ordered Hf0.5Zr0.5O2 (Pc), Rh_Hf, net spin 2 μB at charge +1 and 1 μB at charge 0
functional: HISS
remark: this method missed its lab check
(0/1+) defect level above the top of the valence band: 1.33 eV
(0/1+) defect level below the bottom of the conduction band: 5.17 eV

gas-phase reaction SnCl2 + CH3C(O)OH → Sn(CH3C(O)O)Cl + HCl
functional: CCSD(T)//ωB97X-D3(BJ)
remark: the same calculation in ωB97M-V missed its lab check on activation energies; its basis overbinds saddles with such heavy atoms, so the barrier is probably too low
298 K activation enthalpy for the singlet channel measured from the separated-reactant asymptote: -4.6 kJ/mol